Q: What does r²SCAN give for MnP-type VS (no spin)?
A: The density is 5.10 g/cm³, the cohesive energy is 4.85 eV/atom and the states at Fermi level is 0.896 per eV per atom.
In experiments on VS (phase not stated), the density is 4.89 g/cm³.

Task: estimate the r²SCAN result for Y4ThN5 (I4/m).
Answer: volume 15.2 Å³/atom

Q: What does r²SCAN give for Y2GaIrW2O12 (P21)?
A: The volume is 11.6 Å³/atom.

Task: estimate the r²SCAN result for Rh4CuCd5 (P4/m).
Answer: net moment 0.00 μB/atom

Q: What does r2SCAN+U give for NiSeO4 (Cmcm)?
A: The density is 4.77 g/cm³ and the energy above competing phases is -79 meV/atom.
When NiSeO4 (Cmcm) is measured, the density is 4.808 g/cm³ (NiSO4 type, 298 K, X-ray density, X-ray powder diffraction).

Task: estimate the r²SCAN result for MgAlB6 (Cmce).
Answer: shear modulus 115 GPa and Young's modulus 274 GPa

Task: estimate the r²SCAN result for CsCu2VSe4 (Ama2).
Answer: computed band gap 1.08 eV

Q: What does r2SCANh give for ordered Ga2Sn0.875Ge0.125O5 (Pmm2)?
A: The computed band gap is 3.86 eV.